DFT results

The band of the Si-O stretch of O bonded to C and Si (mixed with the C-C stretch of CH3 bonded to C; one mode per cell) at the reacting site after the step O-H* + SiMe3(OEt) → O-SiMe2(OEt)* + CH4 on amorphous SiO2 with 4.1 OH per nm² (1.5 nm² cell) was studied in DFT-PBEsol (remark: one small patch, and a learned potential made the glass; the product may have lower forms), where its average interatomic distance in the bonds that stretch equals 1.681 Å.